Q: What does r2SCAN with HSE06's shift give for amorphous Te-Sb-As-Ge (22 at.% Sb, 19 at.% As and 16 at.% Ge, balance Te) (remark: a learned potential made the glass)?
A: The refractive index n at λ = 1550 nm is 4.906.

Task: estimate the r2SCAN with HSE06's shift result for amorphous Ge-Se-Ga (34 at.% Se and 19 at.% Ga, balance Ge) (remark: a learned potential made the glass).
Answer: refractive index n at λ = 1550 nm 3.768